HSE06 (partly with r²SCAN force constants) + T-matrix and Boltzmann transport predicts that magnesium at the indium position (Mg_In) in InP (defects of charge -1, ignoring scattering from mobile carriers) (remark: the same calculation in r2SCAN missed its lab check on dopants that give free carriers; the defect's scattering is probably a little low; the change in the bonds probably reaches beyond the atoms calculated) has a lattice thermal conductivity at 300 K for a defect concentration of 1 × 10¹⁷ cm⁻³ of 71.6 W/mK, a lattice thermal conductivity at 300 K for a defect concentration of 1 × 10¹⁸ cm⁻³ of 70.4 W/mK, a lattice thermal conductivity κl (300 K, 1e19 defects/cm³) of 61.7 W/mK, a lattice heat conductivity for 1 × 10²⁰ defects per cubic centimetre at 300 K of 34.9 W/mK and a phonon heat conductivity for 1 × 10²¹ defects per cubic centimeter at 300 K of 13.9 W/mK.
DFT-PBEsol gives the perovskite phase of SrZrO₃ ((110)-oriented film under 0% biaxial strain, space group P-1, pseudocubic setting with a ≤ b) (remark: the same calculation in PBEsol on the r2SCAN+rVV10 structure missed its lab check) an optical dielectric constant ε_opt (E ∥ a) of 4.65, an optical dielectric constant along the b axis of 4.68 and an optical permittivity ε∞ along c of 4.68.
HISS gives the arsenic dangling-bond site (2 Ga + 1 In back bonds) with extra F near the interface that Al₂O₃ forms with the (110) surface of In₀.₅Ga₀.₅As (depth 0.6 Å in In₀.₅Ga₀.₅As from interface 1, upper In₀.₅Ga₀.₅As(110)/Al₂O₃ interface) (remark: one site in one model; the defect moves or rebonds away from this site; the site was built around H, so may be tight; a lower structure may be missing; the passivant doesn't stay bonded at the defect; not checked against measurements) an energy change upon passivation, with atoms supplied by or released as F₂ molecules and the Fermi energy at the center of the In₀.₅Ga₀.₅As bandgap (negative when exothermic) of -4.26 eV and a passivation reaction energy (negative if exothermic) from HF, releasing 1/2 H2 (Fermi level at mid-gap of In0.5Ga0.5As) of -1.22 eV.
DFT-PBEsol gives wz-AlN:Zn,Hf with 8.33% Zn and 8.33% Hf as percentages of all cation sites ((0001) film, biaxial strain ε = 0%, one quasi-random cation arrangement in an Al₄₀Zn₄Hf₄N₄₈ cell) (remark: the same calculation in r2SCAN+rVV10 missed its lab check) a high-frequency relative permittivity ε∞ perpendicular to c of 5.02 and an ε∞ (E ∥ c) of 5.36.